Computed values

transition-state theory on r2SCAN+rVV10 predicts that the reaction Hf(MeCp)2Me(OMe) → Hf(MeCp)2(OMe)* + Me* (Hf(MeCp)2Me(OMe) = methoxo(methyl)bis(methylcyclopentadienyl)hafnium) on amorphous Al<sub>2</sub>O<sub>3</sub> surface with an OH density of 7.2 nm⁻² (2.22 nm² supercell, gas pressure 10 Pa) (remark: this method missed its lab check on sticking probabilities; includes a rearrangement of the surface; one patch of a glass that a learned potential made; other bonds change too; the product can fall back, so it assumes a further step that takes 1 s; the slab has a lower form; with estimated vibrations) has a log10 of the net rate per site in s⁻¹, ignoring competing reactions (150 °C) of -9.9, a log10 of the net rate per site in s⁻¹, ignoring competing reactions (250 °C) of -11.6, a log10 of the net rate per site in s⁻¹, ignoring competing reactions (350 °C) of -12.7 and a log10 of the net rate per site in s⁻¹, ignoring competing reactions (450 °C) of -13.5. transition-state theory on r2SCAN+rVV10 predicts that the reaction [C6H5N]H* + Hf(NO3)4 → [C6H5N]Hf(NO3)3* + HNO3 at a full inhibitor layer of aniline (bound by aniline → C6H6N* + ½ H2; 5.4 per nm²) on clean copper (111) surface (1.48 nm² supercell, gas pressure 10 Pa) (remark: not checked against measurements; a lower path may exist; from a constrained structure, not a true saddle; the final products' energy is unknown; with estimated vibrations) has a log10 of the net rate per site in s⁻¹, ignoring competing reactions (150 °C) of -87.1, a log10 of the net rate per site in s⁻¹, ignoring competing reactions (250 °C) of -70.7 and a log10 of the net rate per site in s⁻¹, ignoring competing reactions (350 °C) of -59.4. transition-state theory on rev-vdW-DF2//r2SCAN+rVV10 gives the reaction Ru(tmm)(CO)3 → Ru(tmm)(CO)2* + CO* (Ru(tmm)(CO)3 = tricarbonyl(trimethylenemethane)ruthenium) at a full inhibitor layer of acetic acid (bound by AcOH → C2H3O2* + ½ H2; 5.6 per nm²) on bare TiN(100) slab (1.78 nm² supercell, gas pressure 10 Pa) (remark: not checked against measurements; from a constrained structure, not a true saddle; its electronic state is in doubt; the final products' energy is unknown; with estimated vibrations) a log10 of the net rate per site in s⁻¹, ignoring competing reactions (150 °C) of -40.5, a log10 of the net rate per site in s⁻¹, ignoring competing reactions (250 °C) of -33.2 and a log10 of the net rate per site in s⁻¹, ignoring competing reactions (350 °C) of -28.2. transition-state theory on optB88-vdW//r2SCAN+rVV10 gives the reaction [CH3O3S]* + MoCl5 → Cl* + [CH3O3S]MoCl4* at a full inhibitor layer of methanesulfonic acid (bound by MeSO3H → CH3SO3* + ½ H2; 6.1 per nm²) on clean tungsten (110) surface (1.48 nm² supercell, gas pressure 10 Pa) (remark: not checked against measurements; each molecule is taken to wait as the bound ion; from a constrained structure, not a true saddle; the adsorbed precursor is ionized, so this holds only at about one per cell; the final products' energy is unknown; with estimated vibrations) a log10 of the net rate per site in s⁻¹, ignoring competing reactions (250 °C) of -32.9, a log10 of the net rate per site in s⁻¹, ignoring competing reactions (400 °C) of -23.3 and a log10 of the net rate per site in s⁻¹, ignoring competing reactions (550 °C) of -19.0.